First-principles data

arsenopyrite-type RuSbS, neutral missing antimony atom, Sb-rich | r2SCAN+rVV10 | defect formation enthalpy ΔHf: 3.68 eV
natrotantite (Na₂Ta₄O₁₁) | r²SCAN | shear modulus: 58 GPa | E: 156 GPa
(111) intermetallic TaNb₆In surface (space group Pm3̄, no. 200) | r²SCAN | work function φ: 3.74 eV
cryolite-type sodium hexafluoronickelate(III) | r²SCAN | shear modulus: 27 GPa | E: 69 GPa